First-principles data

r2SCAN+D3(BJ) predicts that Nb2Sn4S6Se5Cl (Cm) (close pair) has a pair interaction energy (negative = attractive) of -0.235 eV. DFT (r2SCAN) predicts that a BaPd2Ag4(100) slab (I4/mmm) (3.5 Å film) has a N(E) within ~0.2 eV of E_F of 0.678 states/eV per atom. DFT (r2SCAN) predicts that Na substituting for Mg (site 2 of 2) in Mg3V2O8 (Cmce) (1 in 6) has a net μ_spin per cell of 1 Bohr magnetons and a maximum local spin moment of 0.228 Bohr magnetons. DFT (r2SCAN) predicts that a neutral O vacancy (next to 1 Si and 2 Ti) in HfTi2SiO8 (P2) (24-atom cell, from the pure elements) has an energy of formation of 6.03 eV. HISS gives a Ta2WSi2(101) slab (P4/mbm) (12.4 Å film) a N(E) within ~0.2 eV of E_F of 0.361 states/eV per atom. DFT-LDA predicts that a Cs2MoOBr5(100) slab (I4mm) (7.5 Å film) has a CBM depth below vacuum of 4.91 eV. DFT (r2SCAN) gives the point defect Co_Ge in L12 Ni3Ge (1 in 8) a substitution energy E_sub of 1.52 eV. hybrid DFT (HSE06) predicts that Zr4N3O (Cmmm) has a N(E) within ~0.4 eV of E_F of 0.294 states/eV per atom, a polycrystalline shear modulus in the Voigt-Reuss-Hill approximation of 136.3 GPa, a VRH Young's modulus of 345.1 GPa, a highest Gamma-point phonon wavenumber of the calculated cell of 634.9 cm^-1, a Poisson's ratio (Voigt–Reuss–Hill average) of 0.266 and a polycrystalline P-wave velocity of 7.616 km/s. DFT-LDA predicts that Ga substituting for Si (site 3 of 3) in GeSiCSn (Cm) (16.7% Ga) has a N(E) within ~0.4 eV of E_F of 0.139 states/eV per atom. DFT (r2SCAN) gives a SrNi2Si(100) slab (Pmmn) (4.0 Å film) a N(E) within ~0.2 eV of E_F of 0.399 states/eV per atom. rVV10 gives HfTe3 (P21/m) an E_f of -0.56 eV/atom. DFT-LDA predicts that Mg2AgF5 (Cmcm) has a V/N of 11.9 Å^3/atom. hybrid DFT (HSE06) gives the point defect V_Se^0 in AuGa2Se4 (P-42m) (28-atom cell) a N(E) within ~0.4 eV of E_F of 0.294 states/eV per atom. SG4 gives a LiMgCl2Br(100) slab (P21/m) (12.5 Å film) a surface formation energy of 0.17 J m⁻². DFT (r2SCAN) predicts that the point defect N_S (next to 2 Sn and 1 Ti) in TiSn3S8 (R-3m) (1 in 16) has an a of 7.344 Å, a unit-cell edge length c of 17.10 Å, a mean distance between the dopant and its 3 nearest neighbours of 2.052 Å and a change in cell volume per atom of -2.548 %. DFT (PBEsol) gives the point defect V_Fe^0 in Fe2Pd9Ni (P4/mmm) (48-atom cell, from the pure elements) an energy of formation of 1.63 eV. hybrid DFT (HSE06) predicts that a MnFe3(100) slab (I4/mmm) (6.9 Å film) (remark: doubtful) has a vacuum work function of 4.19 eV. hybrid DFT (HSE06) predicts that the (100) surface of ZrMoO4 (Cmmm) (13.4 Å film) has a VBM depth below vacuum of 5.32 eV. hybrid DFT (HSE06) gives K2Al2As2O (P-1) an a of 11.57 Å, a unit cell dimension b of 3.990 Å, a unit-cell edge length c of 7.920 Å, a crystallographic density D_x of 3.117 g/cc, a mean NN distance of 2.352 Å and an average distance from K to its 12 nearest neighbors of 3.426 Å. PBE0 predicts that the point defect S_Te (site 4 of 6) in Zn7SeTe6 (R3m) (1 in 18) has a computed largest gap near E_F of 2.351 eV and a computed occupied-unoccupied gap of 2.351 eV. DFT (r2SCAN) gives the point defect Zn_Ga in BaGaBO3F2 (P63/m) (1 in 6) a computed largest gap near E_F of 5.577 eV and a computed occupied-unoccupied gap of 0.000 eV. DFT-LDA gives Fe2Co3Ge (P-3m1) (remark: doubtful: it includes the strain energy of another functional's geometry) an E_f of -0.09 eV/atom. optB88-vdW predicts that the (100) surface of SrIrCoSi2 (I-4m2) (4.0 Å film) (remark: doubtful: it includes the strain energy of another functional's geometry) has a surface formation energy of 1.80 J m⁻². DFT (PBEsol) gives LaTaSi3 (P63/mmc) a V/N of 18.9 Å^3/atom. PET-OMat-S (machine-learned potential) gives the point defect Ta_V in VSe (Cmcm) (1 in 16) (remark: doubtful) a substitution energy E_sub of 0.90 eV. r2SCAN+D3(BJ) gives the point defect O_i^0 in YIn7 (Fm-3m) (32-atom cell) a N(E) within ~0.4 eV of E_F of 0.457 states/eV per atom. DFT (r2SCAN) gives Hf5ZrC3O2 (P1) a transverse sound velocity v_t of the polycrystalline aggregate of 3.230 km/s and a Debye characteristic temperature from elastic data of 450.7 K. SevenNet-l3i5 (machine-learned potential) gives the point defect Se_W^0 (next to 4 S and 2 Se) in NbW3S2Se6 (Imm2) (24-atom cell, from the pure elements) (remark: doubtful: it includes the strain energy of another functional's geometry) an energy of formation of 4.35 eV. r2SCAN+SOC predicts that Pt3S3TeSe2 (Cm) has a N(E) within ~0.4 eV of E_F of 0.167 states/eV per atom. r2SCAN+D3(BJ) predicts that a neutral K vacancy in KLiZnTe2 (I-4m2) (25-atom cell, from the pure elements) has an energy of formation of 3.29 eV. DFT (PBEsol) gives the point defect V_H^0 (site 2 of 2) in CsH4MnO2F4 (C2/c) (24-atom cell, from the pure elements) an energy of formation of 1.37 eV. HISS+SOC predicts that the (11-20) surface of Ga3B2NP4 (R3m) (5.2 Å film) has a VBM depth below vacuum of 5.95 eV.